* CrP2, (100) film, about 7 Å thick, with Mo for the outermost Cr: DFT-HSE06 electron work function 4.56 eV
* Sc2PdSi2, (100) film, about 13 Å thick (on the ordered crystal's own axes), with Mg for the outermost Sc: HISS electron work function 4.19 eV
* Ti2AgAl3 (11-20) surface (space group P3m1), d_slab = 4.4 Å: DFT-r2SCAN electron work function 3.96 eV
* Ta3W4Mo2 (10-10) surface (space group P-3m1), d_slab = 7.8 Å: r2SCAN+SOC electron work function 4.07 eV
* TaTe2 (tantalum(IV) telluride) (space group P-6m2), isolated sheet, 1-layer: DFT (LDA) electron work function 5.22 eV
* ScTi3In3 (space group P63/m), (10-10) surface, 14.2 Å film: r2SCAN+D3(BJ)-ATM electron work function 3.68 eV
* Ti2Al3 (110) surface (space group P4/m), d_slab = 4.4 Å: DFT-PBEsol electron work function 3.79 eV
* HfTi2Si2 (space group P4/mbm), (101) surface, 10.5 Å film: DFT-PBEsol electron work function 3.76 eV